Simulation summary

Calculations on an Ar interstitial defect in alpha-dibismuth triselenide with r2SCAN+rVV10 with HSE06 band edges (remark: the carriers may be the host's own; a charge may not be stable; a lower state may be missing; the guest may have taken a host atom's site; a further charge may be stable; this method missed its lab check) yield a maximum stable charge state, q_max of 2 e.

Calculations on Bi_As at the Ga core of the perfect 60° dislocation in gallium monoarsenide (GaAs) [#216] (Burgers vector 1/2⟨110⟩, line along ⟨110⟩, glide plane (111), core structure: glide set, with a 5/7 ring and a single period, one defect per 16.0 Å of line) with r2SCAN yield a nearest-neighbor distance of Bi at the dislocation core, charge state 0 of 2.67 angstrom, a Löwdin atomic charge of Bi at the dislocation core (defect charge state 0) of 0.18 e, a lowest-energy site to core center distance (q = 0) of 3.3 angstrom and an excess Voronoi volume, in the undecorated dislocation core, of the lowest-energy site for defect charge 0 of 15.2 %.

With PBEsol, we obtain for Mg segregant at the coincidence interface between Ir(111) and β-Si₃N₄(0001) (one solute atom per 1.60 nm², matched at 25:3 surface cells, rotated by 30°, Si3N4 strained by 3.2% and 3.2%) (remark: not checked against measurements; an idealized interface, with no sites tried inside the Si3N4) a min E_seg vs. substitutional solute in bulk Ir (E_seg < 0: segregation favored) of -1.66 eV.

With RPBE//rev-vdW-DF2, we obtain for the cleavage of adsorbed Si₃H₈ to adsorbed SiH₃SiH₂SiH₂ plus adsorbed H on Ru/Si-terminated CsCl-type RuSi(110) precovered to 2.1 tmm per nm² (0.97 nm² cell, tmm: trimethylenemethane) (remark: an adsorbate has partly split; it may split as it lands) an E_a from the adsorbed reactant of 1.31 eV.